Q: What does HSE give for the Ru interstitial in Si (charge +1, spin 1/2, about D2d symmetry, nucleus: Si with 4 Si at 2.33 to 2.36 Å, 4.8 Å from the atom with the most spin, mean of 4 alike)?
A: The atomic spin population (Voronoi partitioning) is 0.000 electrons, the p contribution to the site's PAW-sphere spin magnetisation is -0.002 electrons and the integrated d spin density inside the atomic PAW sphere is 0.001 electrons.

Q: What does r2SCAN on HSE06 geometries give for a pair made of a vacant C site and substitutional Ti on the Si site in 4H-SiC [P63mc, #186] (4H polytype, charge -1, spin 1/2, on the hexagonal site of C and the quasi-cubic site of Si, about Cs symmetry, nucleus: Si with 3 C at 1.89 to 1.92 Å, 2.75 Å from the atom with the most spin, mean of 2 alike)?
A: The atomic spin population (Voronoi partitioning) is 0.162 electrons.

Q: What does HSE give for substitutional Ru on the Hf site in monoclinic HfO2 [P21/c, #14] (charge -1, spin 1/2, about C1 symmetry, nucleus: Ru with 6 O at 1.99 to 2.23 Å, part of the defect and with the most spin)?
A: The atomic spin population (Voronoi partitioning) is 0.865 electrons, the spin-up minus spin-down s occupation in the atom's PAW sphere is 0.004 electrons, the p contribution to the site's PAW-sphere spin magnetisation is 0.003 electrons, the integrated d spin density inside the atomic PAW sphere is 0.823 electrons and the f-projected spin magnetization within the atom's PAW sphere is 0.001 electrons.

Task: estimate the DD-PBE0 on HSE06 geometries result for C on O's site next to N on O's site in α-quartz SiO2 [P3221] (charge 0, spin 1/2, about C1 symmetry, nucleus: Si with 3 O at 1.61 to 1.63 Å and 1 N at 1.76 Å, 2.94 Å from the atom with the most spin).
Answer: atomic spin population (Voronoi partitioning) 0.014 electrons